We ran r2SCAN on K2NiF4-type dicalcium silicate (at a pressure of 4 GPa) and found that its m_e* is 0.61 m_e.

When monoclinic PbGe2Cl6 (C2/m, monoclinic) (-1% strain applied along the [100] axis) is calculated with r2SCAN+rVV10, the m_e* is 0.53 m_e.

We ran r2SCAN on orthorhombic Al4SbAs3 (Amm2, orthorhombic) and found that its m_e* is 0.21 m_e.

We ran PBEsol on tetragonal Cu2SrO2 (I41/amd, tetragonal) (under biaxial strain of -1% in the (100) plane) and found that its m_e* is 0.33 m_e.

When Hf2TiS5Se (P3m1) is calculated with r2SCAN+D3(BJ) (remark: doubtful: the gap is so narrow that the bands may be inverted), the m_e* is 1.08 m_e.

We ran r2SCAN on hexagonal MgHCl (P63/mmc, hexagonal) (ε_biax = +2.25% in the (11-20) plane, all other strains zero) and found that its m_e* is 0.43 m_e.

When trigonal Ta2Na2Se3S (P3m1, trigonal) (ε_biax = +2% in the (0001) plane, all other strains zero) is calculated with GLLB-SC (remark: doubtful), the m_e* is 0.61 m_e.

When Sr3Sc2O6 (I4/mmm) is calculated with r2SCAN, the m_e* is 1.31 m_e.

When WSe2 (P-6m2) (+5.4% shear strain between [11-20] and [1-100]) is calculated with r2SCAN+rVV10 (remark: doubtful), the m_e* is 0.54 m_e.

We ran PBEsol on 2H-copper aluminum oxide (P63/mmc, hexagonal) (under biaxial strain of +1% in the (10-10) plane) and found that its m_e* is 0.64 m_e.

When cassiterite (tin dioxide) (under biaxial strain of -3% in the (100) plane) is calculated with r2SCAN, the m_e* is 0.24 m_e. In experiments on unstrained SnO2 (P42/mnm), the electron mass is 0.3 m_e (density-of-states).

When monoclinic C3H3BrN2O3 (P21/m, monoclinic) is calculated with rVV10, the m_e* is 4.12 m_e.

When Cu6SnMoS8 (F-43m) (+5.4% shear strain between [110] and [001]) is calculated with LDA (remark: doubtful: the differences between the cells may be largely numerical noise or rounding), the m_e* is 0.19 m_e.

We ran LDA on C7H8S (P21) (at 4 GPa) (remark: doubtful) and found that its m_e* is 1.25 m_e.

We ran r2SCAN on tetragonal SnMnLi2Se4 (I-4, tetragonal) (under biaxial strain of +1.5% in the (110) plane) and found that its m_e* is 0.56 m_e.

We ran r2SCAN on orthorhombic RuGe3O8 (Immm, orthorhombic) (remark: doubtful) and found that its m_e* is 2.28 m_e.

We ran HSE06 on BaGa2P2O7 (R32) (remark: doubtful: the cell's symmetry or starting geometry may have kept it from a lower structure) and found that its m_e* is 1.66 m_e.

When corundum-type Ta2Mg4O9 is calculated with PBEsol, the m_e* is 1.11 m_e.

When monoclinic C6H4Br2O2S (Pc, monoclinic) is calculated with r2SCAN+D3(BJ), the m_e* is 1.01 m_e.

When Li3AuS2 (R32) is calculated with r2SCAN, the m_e* is 0.60 m_e.

When ZnSnN2 (Pna21) (on the lattice of ZnGeN2) is calculated with PBEsol, the m_e* is 0.08 m_e.

We ran r2SCAN+D3(BJ) on orthorhombic CI2Se4 (Pna21, orthorhombic) (remark: doubtful: it relaxed to a cell whose proportions differ from the given one's by over 8%) and found that its m_e* is 0.52 m_e.

When tetragonal BaZrO3 (barium zirconate) (I4/mcm, tetragonal) ([100], [001] shear strain component = +6.75%) is calculated with r2SCAN, the m_e* is 0.51 m_e.

We ran PBEsol+D3(BJ) on orthorhombic Sr3BaO3 (Imm2, orthorhombic) (under biaxial strain of +0.5% in the (001) plane) (remark: doubtful: the gap is so narrow that the bands may be inverted) and found that its m_e* is 0.24 m_e.

We ran LDA on tetragonal MgTiO3 (magnesium titanate) (P4mm, tetragonal) (remark: doubtful) and found that its m_e* is 0.83 m_e.

When As2OS2 (C2/m) is calculated with r2SCAN+D3(BJ), the m_e* is 0.44 m_e.

When orthorhombic TiCaSrO4 (Cmcm, orthorhombic) (with the lattice vectors of SrCaGeO4) is calculated with PBEsol (remark: doubtful), the m_e* is 0.55 m_e.

When C4H9NSe3 (P212121) is calculated with LDA, the m_e* is 1.79 m_e.

We ran PBEsol on tetragonal ScBaGeF (P4/nmm, tetragonal) and found that its m_e* is 2.31 m_e.

When orthorhombic H4Hg2N2BrCl (Pmm2, orthorhombic) (under biaxial strain of +1.2% in the (001) plane) is calculated with HSE06, the m_e* is 0.48 m_e.

When tetragonal Ti2SrPbO6 (P4/mmm, tetragonal) is calculated with PBEsol (remark: doubtful), the m_e* is 0.61 m_e.

We ran GLLB-SC on monoclinic AlMg2NaSeS3 (Cm, monoclinic) (ε_biax = +2% in the (010) plane, all other strains zero) and found that its m_e* is 0.31 m_e.